Computed values

At the r²SCAN+rVV10 level, a nanosheet of InCr$_{2}$FeO$_{4}$I$_{4}$ (remark: not the ground state) shows a net moment of 0.92 μB/atom.

According to DFT-PBE, Pb2TiZrO6 (P4/mmm) has a density of 7.938 g/cm³, a mean distance to the nearest neighbour of 2.163 Å, a lattice constant a of 4.094 Å, a lattice constant c of 8.107 Å and a mean distance from the Zr site to its 6 nearest neighbours of 2.073 Å.

According to DFT (LDA), In2Si2O7 (C2/m) (-1.5% biaxial strain in the (100) plane) has a mean electron mass of 0.37 m_e.

At the DFT-PBE level, Cu$_{2}$CdSn (P$\bar{6}$m2) (+1.2% biaxial strain parallel to (11$\bar{2}$0)) (remark: doubtful) shows an energy relative to the unstrained cell of 0.800 meV/atom.

According to DFT-r2SCAN, CaCu$_{2}$Si$_{2}$ (I4/mmm) has a density of states within about 0.2 eV of the Fermi level of 0.287 states/eV per atom.

At the DFT-PBE level, L11 NiCu (under 4.5 GPa pressure) (remark: doubtful) shows a density of states within about 0.2 eV of the Fermi level of 0.860 states/eV per atom.

According to DFT-PBEsol, Sr2TiNbO6 (I4/m) has a density of states within about 0.2 eV of the Fermi level of 0.221 states/eV per atom.

According to PBE+D3(BJ), GaN (P63/mmc) has an energy relative to the wurtzite structure of 481.3 meV/atom.